| compound | space group | method | result |
|---|---|---|---|
| TeSe3O | P1 | r²SCAN+rVV10 | B/G 1.37; compressional wave velocity 2.44 km s⁻¹; vt 1.48 km s⁻¹; average elastic wave velocity vm 1.64 km s⁻¹; Debye temperature TD 166 K; κ_min 0.35 W/(m K) |
| Ba5As2PO | Cmc21 | HSE06 | max. abs. magnetic moment per P atom (within atomic spheres) 0.28 Bohr magnetons; max. abs. magnetic moment per As atom (within atomic spheres) 0.23 Bohr magnetons |
| La3CBi | Cmmm | r²SCAN+rVV10 | magnetic moment per atom 0.09 μB/atom |
| LaRhBr | R-3m | r²SCAN+rVV10 | volume-normalised absorption cross-section of a small spherical particle in water over 400–700 nm 17 μm²/μm³; volume-normalised absorption cross-section of a small spherical particle in water over 700–1350 nm 1.5 μm²/μm³ |
| Li2SmHoTe4 | P2/m | r²SCAN+rVV10 | electron band mass 0.41 m_0 |
| Sr4N2Br | R-3m | r²SCAN+rVV10 | Sr 4d partial density of states at the Fermi level per eV per Sr atom 0.12; N 2p partial density of states at the Fermi level per eV per N atom 0.059; Br 4p partial density of states at the Fermi level per eV per Br atom 0.001 |
| Sc6Cu2Al | Immm | r²SCAN | average Bader charge of Sc 1.10 e; average Bader charge of Cu -2.06 e; average Bader charge of Al -2.46 e |
| Zr3Pd4Ge4 | Immm | r²SCAN | imaginary part of the interband dielectric function at 0.5 eV 61; imaginary part of the interband dielectric function at 0.75 eV 35; imaginary part of the interband dielectric function at 1 eV 29; imaginary part of the interband dielectric function at 1.25 eV 29; imaginary part of the interband dielectric function at 1.5 eV 24; imaginary part of the interband dielectric function at 2 eV 19 |
| K2CoCl4 | P21/c | r²SCAN+U+rVV10 | E_f -1.75 eV atom⁻¹ |
| CaGdO2 | R-3m | r²SCAN | bulk modulus K 135 GPa |
| ScHfPdCu | F-43m | r²SCAN | L* 69; colour parameter a* 11; color parameter b* 17; C* 20 |
| NiCu3 | Pmmn | r²SCAN | volume-normalised absorption cross-section of a small spherical particle in water over 400–700 nm 18 μm²/μm³; volume-normalised absorption cross-section of a small spherical particle in water over 700–1350 nm 4.6 μm²/μm³ |